Simulation summary

Q: What does DFT (r2SCAN) give for Zn at the Rh/TaN coincidence phase boundary, (111) plane of Rh against the Ta-terminated (0001) plane of WC-type TaN (1 solute per 1.00 nm², 16:13 surface unit cell match, twist angle 13.9°, TaN strain 1.5% and 1.5%) (remark: not checked against measurements; an idealized interface, with no sites tried inside the TaN; the host has moments that may be an artifact; the conductor would break within itself first)?
A: The free-surface segregation energy from a substitutional site in bulk Rh (negative if bound) (solute on the TaN fracture surface) is -0.09 eV.

Q: What does r²SCAN+rVV10 give for Ta impurity at the coincidence-matched Rh(111)/bilayer-graphene heterointerface (0.81 nm² per solute atom, 13:16 coincidence of surface unit cells, 13.9° in-plane rotation, strain in graphene of -1.6% and -1.6%) (remark: not checked against measurements; an idealized interface, with no sites tried inside the graphene; the host has moments that may be an artifact)?
A: The free-surface segregation energy from a substitutional site in bulk Rh (negative if bound) (solute on the graphene fracture surface) is 8.91 eV.

Q: What does DFT (r2SCAN) give for Nb at the Rh(111)/α-Al₂O₃(0001) coincidence interface with Al-terminated α-Al₂O₃ (1 solute per 0.75 nm², 3:1 surface unit cell match, twist angle 30°, Al₂O₃ strain -2.2% and -2.2%) (remark: not checked against measurements; an idealized interface, with no sites tried inside the Al2O3; the cell's two interfaces act on each other across the thin layer; a lower structure may exist; the host has moments that may be an artifact)?
A: The free-surface segregation energy from a substitutional site in bulk Rh (negative if bound) (solute on the Rh fracture surface) is -0.43 eV.